Calculated properties

Task: estimate the r²SCAN result for Heusler Pd2MnAl (Fm-3m).
Answer: closest Pd–Al contact distance 2.66 Å and closest Pd–Mn contact distance 2.66 Å

Task: estimate the r²SCAN result for hexagonal BaPd4Ga6 (P-6m2).
Answer: ε″ (interband, 0.5 eV) 106, ε″ (interband, 0.75 eV) 80, ε″ (interband, 1 eV) 49, ε″ (interband, 1.25 eV) 29, ε″ (interband, 1.5 eV) 25 and ε″ (interband, 2 eV) 15

Task: estimate the HSE result for monoclinic Ag2VO(P2O7) (P21/c).
Answer: maximum magnitude of the atomic-sphere moment μ(V) 0.75 μB and maximum magnitude of the atomic-sphere moment μ(O) 0.11 μB

Task: estimate the r²SCAN result for orthorhombic IrGa2Al (Cmcm).
Answer: intensity reflection coefficient at 450 nm 46 %, intensity reflection coefficient at 550 nm 47 %, intensity reflection coefficient at 633 nm 45 % and intensity reflection coefficient at 650 nm 44 %

Task: estimate the r²SCAN result for rhombohedral Ni3PdGa3Al (R3).
Answer: Ni 3d partial density of states at the Fermi level per eV per Ni atom 0.37, Pd 4d partial density of states at the Fermi level per eV per Pd atom 0.14, Ga 4s partial density of states at the Fermi level per eV per Ga atom 0.042, Ga 4p partial density of states at the Fermi level per eV per Ga atom 0.21 and Al 3p partial density of states at the Fermi level per eV per Al atom 0.18

Task: estimate the r²SCAN result for monoclinic K2SrPuO4 (P2/m).
Answer: m*h (10° off [10−1]) 9.4 m0, mh* along b 46 m0 and m*h (8° off [101]) 47 m0

Q: What does r²SCAN give for orthorhombic CrThSe3 (Pnma)?
A: The average volume per atom is 23.8 Å³ per atom.

Q: What does r²SCAN give for Ca2MgIr2In3 (Cm)?
A: The real relative permittivity (n² − k²) at 633 nm is -3.8 and the imaginary part of the dielectric constant at a wavelength of 633 nm is 14.

Q: What does r2SCAN shifted to the HSE06 gap give for trigonal BaOs2O6 (P-31m)?
A: The n(E ⊥ c) at 589 nm is 3.08 and the nc(589 nm) is 2.17.

Task: estimate the r²SCAN result for hexagonal Sr4Pt9Al13 (P-6m2).
Answer: ε″ (interband, 3 eV) 6.4 and ε″ (interband, 5 eV) 6.2

Task: estimate the r2SCAN+U result for triclinic Li4Ni5O10 (P-1).
Answer: conduction-band density-of-states effective mass 4.9 m0, Nc at 300 K 2.7e+20 per cm³, energy distance to the next-lowest conduction band with the same spin orientation 0.06 eV, mh 7.8 m0, valence-band density-of-states effective mass 6.8 m0 and effective density of states at the valence band edge at 300 K 4.5e+20 per cm³

Task: estimate the r²SCAN result for beta-CoGa.
Answer: ε″ (interband, 3 eV) 8.8 and ε″ (interband, 5 eV) 13

Q: What does r²SCAN give for orthorhombic TiCuZn6 (Amm2)?
A: The Drude plasma energy ħΩ_p is 3.39 eV, the vF,rms is 4.20 ×10⁵ m/s, the interconnect figure of merit ρλ is 20.0 ×10⁻¹⁶ Ω m², the plasma frequency along the direction where it is lowest is 3.09 eV, the Drude plasma energy (maximum over directions) is 3.64 eV and the resistivity–mean free path product along the best axis is 18.0 ×10⁻¹⁶ Ω m².

Task: estimate the r²SCAN result for tetragonal Rh2MnSi (P4/mmm).
Answer: Rh 4d partial density of states at the Fermi level per eV per Rh atom 0.37, Mn 3d partial density of states at the Fermi level per eV per Mn atom 0.15 and Si 3p partial density of states at the Fermi level per eV per Si atom 0.18

Q: What does r²SCAN give for orthorhombic YWFe11 (Imm2)?
A: The distance between nearest iron atoms is 2.38 Å, the closest W–Fe contact distance is 2.39 Å and the closest Y–Fe contact distance is 3.00 Å.

Task: estimate the r²SCAN result for orthorhombic W3MnB4 (Pmm2).
Answer: W 5d partial density of states at the Fermi level per eV per W atom 0.45, Mn 3d partial density of states at the Fermi level per eV per Mn atom 0.65 and B 2p partial density of states at the Fermi level per eV per B atom 0.078

Task: estimate the r²SCAN result for tetragonal NbMo3 (P4/mmm).
Answer: unscreened Drude plasma frequency ħω_p 7.69 eV, position of the lowest plasmon resonance 11.16 eV, −ε′/ε″ (633 nm) 0.09, solar absorptance of an opaque sample 33 %, luminous transmittance of a 10 nm thick film 14 % and spectral width of the hyperbolic regime 0.00 eV

Q: What does r²SCAN give for orthorhombic ZrRhIrPt (Pmmm)?
A: The CIELAB lightness L* is 76, the redness (a*) is 0.00, the b* value is -8 and the C*ab is 8.

Q: What does r²SCAN give for tetragonal TaW (P4/nmm)?
A: The average volume per atom is 16.8 Å³ per atom.

Q: What does r²SCAN give for orthorhombic La3Al2Si3 (Cmcm)?
A: The DOS(EF) is 0.42 per eV per atom.

Task: estimate the r²SCAN result for trigonal Ti4Al2CN (P-3m1).
Answer: average volume per atom 13.4 Å³ per atom

Q: What does r²SCAN give for tetragonal CoNi2Ir (I-4m2) (remark: metallic, and in good metals electrons carry most of the heat)?
A: The bulk modulus divided by modulus of rigidity is 2.20, the longitudinal sound velocity is 5.44 km s⁻¹, the shear sound velocity is 2.89 km s⁻¹, the Debye-averaged speed of sound is 3.23 km s⁻¹, the characteristic Debye temperature Θ is 423 K and the glass limit of κ_lat is 1.2 W/mK.

Task: estimate the r²SCAN result for the 119Sn Mössbauer spectrum of Mn3Sn2 (R-3m).
Answer: average Mössbauer isomer shift (IS) referenced to CaSnO3 or SnO2 1.88 mm/s

Task: estimate the r2SCAN+rVV10 result for monoclinic YBiSe3 (P21/m).
Answer: energy above hull (E_hull) 36 meV/atom, cohesive energy (E_coh) 4.28 eV per atom, density ρ 5.94 g/cm3 and heat of formation with spin-orbit effects included -1.224 eV per atom

Task: estimate the r2SCAN+rVV10 result for triclinic C20H20Cu5N6O14 (P-1).
Answer: energy above hull (E_hull) 230 meV/atom, cohesive energy (E_coh) 4.90 eV per atom and density ρ 2.38 g/cm3

Q: What does r2SCAN+U+rVV10 give for rhombohedral RbNaNi2Cl8 (R-3)?
A: The energy offset ΔE to the next same-spin valence band is 0.00 eV.

Task: estimate the r²SCAN result for orthorhombic Y6GeS4 (Cmcm).
Answer: mean atoms-in-molecules (AIM) charge on Y 1.55 e, mean atoms-in-molecules (AIM) charge on Ge -2.34 e and mean atoms-in-molecules (AIM) charge on S -1.73 e

Task: estimate the r2SCAN+rVV10 shifted to the HSE06 gap result for monoclinic Cs3GeAsSe5 (P21/c).
Answer: static refractive index n(0) 2.26, optical permittivity ε_opt 5.11, 589 nm refractive index 2.45, double refraction at long wavelengths 0.176, birefringence at 589 nm 0.254 and νd 7.1

Q: What does r²SCAN give for orthorhombic RhPdB (Fdd2)?
A: The calculated VBM–CBM gap is 0.00 eV.

Task: estimate the r²SCAN result for orthorhombic BaPtSn2 (Cmcm).
Answer: bulk modulus B0 59 GPa

Task: estimate the r²SCAN result for rhombohedral SrMgAu4Zn2 (R-3m).
Answer: closest Mg–Au contact distance 2.65 Å, closest Au–Zn contact distance 2.68 Å and closest Sr–Au contact distance 3.23 Å

Task: estimate the r2SCAN + spin-orbit coupling result for monoclinic C7H12O10SZn (Cc).
Answer: Eg (r2SCAN+SOC) 3.50 eV